First-principles data

At the transition-state theory on HSE06-D3(BJ)//r2SCAN+rVV10 level, the reaction Hf(NMe2)4 → HfC8H24N4(H)* (in which the surface's O-H bond parts, with what it took from the surface in brackets; Hf(NMe2)4 = tetrakis(dimethylamido)hafnium) at a full inhibitor layer of butyl(dimethylamino)dimethylsilane (bound by SiMe2(nBu)(NMe2) + H* → SiC6H15* + C2H7N; 2.5 per nm²), less one molecule per cell, on amorphous HfO2 with 6.7 OH/nm² (10 Pa gas pressure, 1.19 nm² cell) (remark: not checked against measurements; one patch of a glass that a learned potential made; with estimated vibrations) shows a base-10 logarithm of the unimolecular rate constant from the adsorbed state in s⁻¹ at 250 °C of 11.9.